First-principles data

## unsupported (001) nanosheet comprising 6 cationic layers of t-Hf$_{0.5}$Zr$_{0.5}$O$_{2}$ (P42/nmc), indexed with a = 3.6 Å, b = 3.6 Å, c = 5.2 Å, Hf and Zr on alternating planes, each surface with 2 × (2 F in place of one O) per 26 Å²
HSE06 on r2SCAN+rVV10 geometries results
remark: not checked against measurements; the bare film is only metastable; it may have no barrier to the lower form; only metastable
substitution energy per O replaced with 2 F, relative to the clean slab, with HF as reactant and H$_{2}$O as by-product (negative if exothermic): -1.709 eV
ionization potential change ΔI compared with the bare slab (bulk valence band top to vacuum level, both faces averaged): 0.57 eV

## slab model of the orthorhombic Pca21 ZrO$_{2}$ (101) surface (free-standing, 8 cation layers), c as the polar axis, uptake of 1 HF per surface in a 37 Å² cell
LDA on r2SCAN+rVV10 geometries results
remark: not checked against measurements; includes the effect of the field from its faces' net charge; the bare film is only metastable; it may have no barrier to the lower form; only metastable
average adsorption energy E$_{ads}$ per HF molecule, referenced to the clean slab (negative if favourable): -2.884 eV

## slab model of the orthorhombic Pca21 HfO$_{2}$ (101) surface (free-standing, 8 cation layers), polar axis [001], coverage of 4 H$_{2}$O per 36 Å² on each face, with 1 H⁺ per 36 Å² shifted from the positive face to the negative face
r2SCAN on r2SCAN+rVV10 geometries results
remark: not checked against measurements; the bare film is only metastable
reaction energy ΔE$_{rxn}$ for H$_{2}$O uptake (per cell, bare-film reference, negative if downhill): -11.792 eV